Calculated properties

| Compound | Symmetry | Case | experiment | Functional | Remark | Surface energy [J/m²] |
|---|---|---|---|---|---|---|
| MgCdZn₃Se₅ (112̄0) surface | No. 160 | slab thickness = 4.1 Å | - | PBEsol | - | 0.32 |
| In2GaAsSb2 | Imm2 | (010) surface, 6.6 Å film | - | r2SCAN | - | 0.54 |
| fluorite-type CoSi₂ (111) surface | - | slab thickness = 12.4 Å | - | LDA | doubtful: it includes the strain energy of another functional's geometry | 1.73 |
| Cu₂Al₃ (101̄0) surface | No. 164 | slab thickness = 10.8 Å | - | PBE | - | 1.36 |
| PdSeS (010) surface | No. 14 | slab thickness = 11.5 Å | - | PBEsol | - | 0.64 |
| CSi₇ (010) surface | No. 8 | slab thickness = 5.4 Å | - | WC | doubtful: it includes the strain energy of another functional's geometry | 1.25 |
| Ni2In3 | P-3m1 | (0001) surface, 10.6 Å film | - | PET-OMat-S (machine-learned potential) | - | 0.94 |
| MnP-type NiSi | Pnma | (001) surface, 14.1 Å film | - | SevenNet-l3i5 (machine-learned potential) | - | 1.68 |
| MgO | Fm-3m | (110) surface, 10.5 Å film | MgO (Fm-3m): surface energy 1.2 J/m² (298 K) | LDA (VWN) | doubtful: it includes the strain energy of another functional's geometry | 2.46 |
| TiMoN (100) surface | No. 74 | slab thickness = 6.2 Å | - | optB88-vdW | doubtful: it includes the strain energy of another functional's geometry | 2.22 |
| Ta4InTe4Se4 | F-43m | (001) surface, 16.5 Å film | - | PET-OMAD-S (machine-learned potential) | - | 0.32 |
| Si₂CGe (112̄0) surface | No. 160 | slab thickness = 8.5 Å | - | PET-MAD-S 1.6 (machine-learned potential) | - | 0.60 |
| NiCu₂ (111) surface | No. 225 | slab thickness = 12.7 Å | - | PET-OMat-S (machine-learned potential) | - | 1.18 |
| Ni3Fe | Pmmn | (100) surface, 6.0 Å film | - | r2SCAN | doubtful: it includes the strain energy of another functional's geometry | 2.16 |
| CrGeTe₂ (100) surface | No. 58 | slab thickness = 6.8 Å | - | PET-OMat-S (machine-learned potential) | - | 0.25 |
| Sr2CN2Cl2 | C2/m | (010) surface, 6.3 Å film | - | r2SCAN+D4 | doubtful: it includes the strain energy of another functional's geometry | 0.56 |
| InAlN₂ (112̄0) surface | No. 156 | slab thickness = 6.7 Å | - | PBE | - | 1.33 |
| Ge₅Si₂C (112̄0) surface | No. 156 | slab thickness = 7.5 Å | - | LDA | - | 0.98 |
| HfZrO₄ (100) surface | No. 4 | slab thickness = 15.3 Å | - | PBEsol | doubtful: it includes the strain energy of another functional's geometry | 1.67 |
| fcc Ir | Fm-3m | (001) surface, 9.7 Å film | - | AM05 | doubtful: it includes the strain energy of another functional's geometry | 3.24 |
| D022 NbAl3 | I4/mmm | (100) surface, 3.8 Å film | - | r2SCAN | - | 2.15 |
| CoFe₂ (010) surface | No. 65 | slab thickness = 17.6 Å | - | PET-OMat-S (machine-learned potential) | - | 2.37 |
| FeCo₂Pt (110) surface | No. 47 | slab thickness = 8.4 Å | - | PBEsol | - | 2.17 |
| Hf₄N₃ (100) surface | No. 139 | slab thickness = 11.2 Å | - | PET-MAD-S 1.6 (machine-learned potential) | - | 1.80 |
| IrCoSi₄ (112̄0) surface | No. 166 | slab thickness = 5.8 Å | - | PBE | - | 1.44 |
| chalcopyrite AgGaS₂ (110) surface | - | slab thickness = 10.0 Å | - | r2SCAN | doubtful: it includes the strain energy of another functional's geometry | 0.45 |
| NiCuAl (100) surface | No. 107 | slab thickness = 5.8 Å | - | LDA | doubtful: it includes the strain energy of another functional's geometry | 2.26 |
| Ni3Sb | Pmmn | (100) surface, 8.4 Å film | - | PET-OMat-S (machine-learned potential) | - | 1.18 |
| WMoN₂ (112̄0) surface | No. 156 | slab thickness = 5.8 Å | - | PBE | doubtful: it includes the strain energy of another functional's geometry | 1.26 |
| Cu (110) surface | No. 225 | slab thickness = 6.3 Å | Cu (Fm-3m): mean surface energy 1.67 J/m² | MACE-MPA-0 (machine-learned potential) | - | 1.51 |
| stishovite (SiO2) | P42/mnm | (110) surface, 8.8 Å film | SiO2 (phase not stated): mean surface energy 0.287 J/m² (surface free energy in vacuo) | non-SCC DFTB (tight binding) | - | 0.68 |
| orthorhombic CsPbBr3 | Pnma | (010) surface, 4.5 Å film | - | PET-MAD-S 1.6 (machine-learned potential) | - | 0.14 |